PBEsol gives Ni2Mg2Ca in I4/mmm a volume per atom of 19 Å³ per atom.
PET-OMat-S (machine-learned potential) gives AuNiBa2As2 in P-6m2 a Hill shear modulus of 25.28 GPa, a Young's modulus E in the Hill approximation of 66.15 GPa, an elastic stiffness c11 of 102.5 GPa, an elastic stiffness c12 of 54.69 GPa, an elastic stiffness c13 of 32.29 GPa and an elastic stiffness c33 of 83.41 GPa.
PBEsol gives BaB2PbO6 in R-3 (+2% biaxial strain in the (10-10) plane) a total (electronic + ionic) dielectric constant of 14.
r2SCAN+D3(BJ) gives CsMgSbBr6 in P312 (at 1.5 GPa) a calculated band-gap energy of 3.0 eV.
PBEsol+DMFT predicts that TiGe in Pnma (fixed ZrGe cell) has a calculated band-gap energy of 0.0 eV.
PBEsol gives Pb5SSe3Te in I4mm (uniaxially strained by -2.25% along [001]) a volume per atom of 29 Å³ per atom.
PBEsol predicts that Al3InSbAs3 in P3m1 (fixed GaAl3SbAs3 cell) (remark: without LO-TO splitting) has a highest-frequency Γ mode without LO–TO splitting of 392 1/cm.
SevenNet-0+D3(BJ) (machine-learned potential) gives Bi2Sb2S2TeSe3 in Cm a compression modulus of 37 GPa.
BLYP gives Zn3Cd5Se4Te4 in R3m (remark: doubtful: it includes the strain energy of another functional's geometry) a heat of formation of -0.5 eV per atom.
r²SCAN predicts that PbMgSe2 in P-3m1 (remark: doubtful) has a direction-averaged lattice contribution to the thermal conductivity at 300 K of 1.453 W/m·K, a κL perpendicular to c at 300 K of 1.377 W/m·K, a c-axis lattice thermal conductivity at 300 K of 1.605 W/m·K and a κl,avg (300 K, no isotope scattering) of 1.458 W/m·K.
PBEsol predicts that Ag2PtNiO4 in P2/m (remark: doubtful: the gap is so narrow that the bands may be crossed or inverted) has a calculated band-gap energy of 0.1 eV.
optB86b-vdW gives In5Ga2As3Bi4 in R3m (remark: doubtful: it includes the strain energy of another functional's geometry) a heat of formation of 0.0 eV per atom.